{"compound": "SiO₂/GaN (polar faces)", "system": "O atom (bonded to 1 Si at 1.58 Å and 1 Ga at 1.85 Å with an angle of 115°; 2.6 Å from the defect's centre; 1.4 Å into the amorphous SiO2 from the interface at the N face (000-1) of GaN) at an O vacancy (charge 0; 1.7 Å into the amorphous SiO2 from the interface at the N face (000-1) of GaN) in a stack", "method": "HSE06 ΔSCF", "remark": "atoms' shifts narrowly missed their lab check; one small model of the interface", "change in the same atom's O 1s binding energy on introducing the defect [eV]": -0.22}
{"compound": "HfZrO₄", "space_group": "Pc", "system": "defect pair of a Ta substitutional on Hf and an Y substitutional on Hf (Ta_Hf–Y_Hf), polar orthorhombic phase, Hf and Zr in alternate (001) planes, charge 0, atom: O with 1 Ta at 1.89 Å, 1 Zr at 2.24 Å and 1 Y at 2.33 Å, 1.9 Å from the defect", "method": "r2SCAN ΔSCF", "remark": "such values missed their lab check", "O 1s XPS chemical shift vs. the equivalent site in the defect-free crystal [eV]": 0.35, "O 1s core-level binding energy shift relative to the average over O sites in the perfect crystal [eV]": 0.13, "O 1s BE shift due to initial-state effects, relative to the same lattice site in the pristine bulk [eV]": 0.47, "screening contribution to the O 1s binding-energy shift with respect to the corresponding site in the pristine crystal [eV]": -0.12}
{"compound": "amorphous In-Ga-O with In:Ga = 3:1", "system": "O atom (neighbours In at 2.07 Å (which has 5 O), In at 2.08 Å (5 O), In at 2.11 Å (5 O); 2.34 Å from the defect) at interstitial H (charge -1; as H on metal; nearest metals In at 1.8 Å, In at 2.1 Å, In at 2.3 Å, In at 2.8 Å and In at 3.5 Å)", "method": "HSE06 ΔSCF on r2SCAN geometries", "remark": "not checked against measurements; a learned potential made the glass; usually not the lowest form at this charge; without the cell's charged background, about 0.2 eV higher per unit of positive charge", "O 1s binding energy relative to the average for oxygen in the defect-free film [eV]": -0.16}
{"compound": "amorphous Ga-Zn-O with Ga:Zn = 1:5", "system": "hydroxyl's O at an O vacancy holding two H (charge +2)", "method": "r2SCAN ΔSCF", "remark": "a learned potential made the glass; without the cell's charged background, about 0.2 eV higher per unit of positive charge; some sites include a lasting rearrangement of the glass", "O 1s core-level shift (CLS) averaged over 7 sites and referenced to the mean O binding energy in the defect-free film [eV]": 1.66, "O 1s core-level binding energy shift relative to the O average in the defect-free film (minimum over 7 sites) [eV]": 1.11, "O 1s core-level shift (CLS) from the mean O 1s BE of the defect-free film, maximum across 7 sites [eV]": 2.13}
{"compound": "amorphous In-Ga-Zn oxide (In:Ga:Zn = 2:3:1)", "system": "O atom (neighbours In at 2.08 Å (which has 6 O), In at 2.09 Å (6 O), In at 2.14 Å (6 O)), defect-free, quenched sample 7", "method": "LAK ΔSCF on r2SCAN geometries", "remark": "not checked against measurements; a learned potential made the glass", "O 1s binding energy relative to the average for oxygen in the defect-free film [eV]": -0.60}
{"compound": "nitrided SiO₂/4H-SiC (polar faces)", "system": "O atom (bonded to 2 Si at 1.59 to 1.61 Å with an angle of 137°; 3.7 Å from the defect's centre; 3.1 Å into the amorphous SiO2 from the interface at the Si face (0001) of 4H-SiC) at a Si dangling bond (backed by three C) with added F (charge 0; at the interface at the Si face (0001) of 4H-SiC) in a stack", "method": "r2SCAN ΔSCF on HSE06 geometries", "remark": "atoms' shifts narrowly missed their lab check; one small model of the interface", "change in the same atom's O 1s binding energy on introducing the defect [eV]": -0.05}
{"compound": "bilayer of a-HfO₂ on top of a-InGaZn₄O₇", "system": "O atom (bonded to 1 H at 0.97 Å and 2 Hf at 2.13 to 2.18 Å; bonded to the added H; 4.4 Å into the amorphous HfO2 from the interface) at an O vacancy with added H (charge +3; 5.1 Å into the amorphous HfO2 from the interface) in a stack", "method": "HSE06 ΔSCF", "remark": "atoms' shifts narrowly missed their lab check; one small model of the interface; includes a wider rearrangement of the stack; atoms move off their sites; the passivant doesn't stay bonded at the defect; the defect has rebonded away from its first site", "change in the same atom's O 1s binding energy on introducing the defect [eV]": 2.58}
{"compound": "bilayer of a-HfO₂ on top of a-Al₂O₃", "system": "O atom (bonded to 2 Al at 1.77 to 1.78 Å and 1 Hf at 2.04 Å; 3.7 Å from the defect's centre; 1.0 Å into the amorphous Al2O3 from the interface) at interstitial H (charge +1; 0.7 Å into the amorphous HfO2 from the interface) in a stack", "method": "HSE06 ΔSCF", "remark": "atoms' shifts narrowly missed their lab check; one small model of the interface; includes a wider rearrangement of the stack", "change in the same atom's O 1s binding energy on introducing the defect [eV]": 0.10}
{"compound": "amorphous In-Ga-Zn-O (In:Ga:Zn = 1:3:6)", "system": "O atom (neighbours Zn at 1.92 Å (which has 4 O), Zn at 2.00 Å (5 O), In at 2.02 Å (4 O); 2.41 Å from the defect) at an O vacancy with one H 2.9 Å away (charge -1; as H on metal; the missing O was bonded to 1 Ga and 2 Zn; the metals nearest to the vacant site are Ga at 1.5 Å, Zn at 1.7 Å, Zn at 1.8 Å, Zn at 2.7 Å and Ga at 3.3 Å)", "method": "LAK ΔSCF on r2SCAN geometries", "remark": "not checked against measurements; a learned potential made the glass; metals trap two of the electrons, and in HSE06 such forms are almost never as stable as charge +1; without the cell's charged background, about 0.2 eV higher per unit of positive charge", "O 1s binding energy relative to the average for oxygen in the defect-free film [eV]": -0.71}
{"compound": "bilayer of a-HfO₂ on top of a-InGaZnO₄", "system": "O atom (bonded to 1 O at 1.48 Å and 3 Hf at 2.18 to 2.66 Å; 5.3 Å from the defect's centre; 4.0 Å into the amorphous HfO2 from the interface) at an O vacancy with added 2 F (charge +2; 0.9 Å into the amorphous HfO2 from the interface) in a stack", "method": "PBEsol ΔSCF on HSE06 geometries", "remark": "atoms' shifts narrowly missed their lab check; one small model of the interface; includes a wider rearrangement of the stack; atoms move off their sites; a final state kept from drawing electrons into an empty level", "O 1s core-level shift with respect to the mean binding energy in the interior of a-HfO₂ without the defect [eV]": 2.43, "initial-state part of ΔEB(O 1s) w.r.t. the mean EB of interior sites in amorphous HfO₂ with the defect absent [eV]": 2.41, "O 1s final-state shift, referenced to the mean peak position in the interior of the pristine amorphous HfO₂ [eV]": 0.02}
{"compound": "Si(100)-(2×1), with one F on each dimer atom", "system": "O atom (in O2Ru; bonded to Ru, and to Si of the surface) of reacted RuO4 (split into O2Ru (on Si) and 2 × O (on Si)), coverage 0.85 per nm²", "method": "HSE06 ΔSCF on r2SCAN+rVV10 geometries", "remark": "not checked against measurements; other products may be lower; less sure, as electrons probably drifted into a level that the hole pulls down", "O 1s core-level shift (CLS) from the line of O bound to Ru in gas-phase RuO₄ [eV]": -2.27}
{"compound": "beta-Ga2O3", "space_group": "C2/m", "system": "Ge on Ga's site next to interstitial H, charge 0, on the Ga site with 4 O at 1.84 to 1.87 Å, atom: O with 1 Ge at 1.85 Å and 2 Ga at 1.87 to 2.03 Å, 1.9 Å from the defect", "method": "r2SCAN ΔSCF", "remark": "such values missed their lab check", "O 1s XPS chemical shift vs. the equivalent site in the defect-free crystal [eV]": 0.22, "O 1s core-level binding energy shift relative to the average over O sites in the perfect crystal [eV]": 0.34, "O 1s BE shift due to initial-state effects, relative to the same lattice site in the pristine bulk [eV]": 0.35, "screening contribution to the O 1s binding-energy shift with respect to the corresponding site in the pristine crystal [eV]": -0.13}
{"compound": "HfO2/SiO2 on Si(001) (model 2)", "system": "O atom (bonded to 2 Si at 1.63 to 1.64 Å with an angle of 151°; 2.0 Å from the defect's centre; 0.1 Å into the Si from the Si/SiO2 interface at the channel's lower face) at a Si dangling bond (backed by two Si and one O) with added F (charge 0; at the Si/SiO2 interface at the channel's lower face) in a stack", "method": "r2SCAN ΔSCF on HSE06 geometries", "remark": "atoms' shifts narrowly missed their lab check; one small model of the interface", "change in the same atom's O 1s binding energy on introducing the defect [eV]": 0.16}
{"compound": "amorphous In-Ga-Zn oxide (In:Ga:Zn = 2:1:3)", "system": "O atom (neighbours Zn at 1.95 Å (which has 4 O), Zn at 1.99 Å (4 O), Zn at 2.05 Å (4 O), Ga at 2.14 Å (4 O); 2.55 Å from the defect) at an O vacancy holding one H (charge +1; as H on metal; the missing O was bonded to 2 In, 1 Ga and 1 Zn; nearest metals Ga at 1.7 Å, In at 2.2 Å, In at 2.5 Å, Zn at 2.5 Å and Ga at 3.2 Å)", "method": "r2SCAN ΔSCF", "remark": "not checked against measurements; a learned potential made the glass; without the cell's charged background, about 0.2 eV higher per unit of positive charge", "O 1s binding energy relative to the average for oxygen in the defect-free film [eV]": 0.09}
{"compound": "amorphous In-Ga-O with In:Ga = 1:2", "system": "O atom (neighbours Ga at 1.78 Å (which has 4 O), Ga at 1.79 Å (4 O); 3.12 Å from the defect) at an O vacancy (charge +2; the missing O was bonded to 2 In and 1 Ga; nearest metals In at 2.2 Å, In at 2.3 Å, Ga at 2.8 Å, Ga at 3.3 Å and Ga at 3.5 Å)", "method": "HSE06 ΔSCF on r2SCAN geometries", "remark": "not checked against measurements; a learned potential made the glass; includes a lasting rearrangement of the glass; without the cell's charged background, about 0.2 eV higher per unit of positive charge", "O 1s binding energy relative to the average for oxygen in the defect-free film [eV]": -0.48}
{"compound": "amorphous SiO2 on amorphous InGaZnO4 (model 2)", "system": "O atom (bonded to 3 Si at 1.77 to 1.78 Å; 2.0 Å from the defect's centre; 5.9 Å into the amorphous SiO2 from the interface) at an O vacancy (charge +2; 5.7 Å into the amorphous SiO2 from the interface) in a stack", "method": "PBEsol ΔSCF on HSE06 geometries", "remark": "atoms' shifts narrowly missed their lab check; one small model of the interface; atoms move off their sites", "change in the same atom's O 1s binding energy on introducing the defect [eV]": 3.41, "ΔEB^initial(O 1s) vs. the same atom without the defect [eV]": 3.79, "final-state contribution to the O 1s core-level shift relative to the same atom without the defect [eV]": -0.38}